At the PBEsol+SOC level, the (001) surface plane of Mn1 Sb1 Te1 in P2₁/c (5.9 Å film) shows a net magnetic moment of 0.82 μB per atom. According to r2SCAN meta-GGA, Co3 Mn2 Ta1 in Cmmm has a net magnetic moment of 1.67 μB per atom. At the rMS-RPBEl level, Fe2 Ni1 Pd1 in I4/mmm shows a net magnetic moment of 1.68 μB per atom. According to r2SCAN meta-GGA, Co6 Cu1 Ir2 Ru6 in Cm (remark: not the ground state) has a net magnetic moment of 0.88 μB per atom. According to HSE06 hybrid DFT, the (100) surface plane of Co3 Fe1 Sc4 in I4/mmm (8.7 Å film) (remark: doubtful) has a net magnetic moment of 0.40 μB per atom. At the DFT (PBEsol) level, a film, in (001) orientation, of Ga5 Ir6 Ni1 (about 13 Å thick ({110} on the underlying cubic axes), with In for the outermost Ga) shows a net magnetic moment of 0.06 μB per atom. According to SOGGA11, Al3 Co5 in Cmmm has a net magnetic moment of 0.42 μB per atom. At the PBEsol+SOC level, the (001) surface of CrPdAs in Pnma (3.8 Å film) shows a net magnetic moment of 1.17 μB per atom. At the TASK level, a film, in (001) orientation, of Co1 Ni2 (about 12 Å thick ({111} on the underlying cubic axes)) shows a net magnetic moment of 1.12 μB per atom. According to HISS, the (11-20) surface plane of dhcp FeH (6.5 Å film) has a net magnetic moment of 1.44 μB per atom. According to r2SCAN meta-GGA, the (100) surface plane of Cu3 Ni7 in C2/m (12.3 Å film) has a net magnetic moment of 0.43 μB per atom. According to HSE06 hybrid DFT, the (11-20) surface plane of Gd2 Tl1 in P6₃/mmc (5.4 Å film) has a net magnetic moment of 5.12 μB per atom. At the DFT-LDA level, the (010) surface of Mn2Ag2AlS6 in C2/m (10.1 Å film) shows a net magnetic moment of 0.58 μB per atom. According to r2SCAN meta-GGA, the (010) surface of FeSeO in P21/c (5.2 Å film) has a net magnetic moment of 1.00 μB per atom. According to r2SCAN meta-GGA, Fe2 Ir1 in C2/m has a net magnetic moment of 2.16 μB per atom. According to HSE06 hybrid DFT, N1 Ni2 O3 Pr2 in Fmmm (remark: doubtful) has a net magnetic moment of 0.38 μB per atom. According to r2SCAN meta-GGA, the (11-20) surface plane of Co4 Cu1 Ni1 in P3m1 (3.7 Å film) has a net magnetic moment of 1.46 μB per atom. At the DFT (PBEsol) level, Fe3 La2 in P-3m1 shows a net magnetic moment of 0.76 μB per atom. At the HSE06 hybrid DFT level, the (11-20) surface of RuTlTeO6 in P312 (5.3 Å film) shows a net magnetic moment of 0.11 μB per atom. At the r2SCAN meta-GGA level, the (11-20) surface plane of Fe1 Mn1 Ni1 Pd1 in P3m1 (5.1 Å film) shows a net magnetic moment of 2.05 μB per atom. At the HSEsol level, a film, in (010) orientation, of B1 Co2 Fe1 (about 10 Å thick, with Mn for the outermost Co) shows a net magnetic moment of 1.97 μB per atom. According to r2SCAN meta-GGA, the (11-20) surface plane of Co1 Cs1 F3 in P6₃/mmc (9.3 Å film) has a net magnetic moment of 0.60 μB per atom. According to DFT (PBEsol), the (100) surface of CaFe2SiP in I4mm (3.9 Å film) has a net magnetic moment of 0.58 μB per atom. At the DFT (PBEsol) level, a film, in (100) orientation, of Al4 Co1 Ru3 (about 8 Å thick ({110} on the underlying cubic axes), with Cu for the outermost Al) (remark: doubtful) shows a net magnetic moment of 0.16 μB per atom.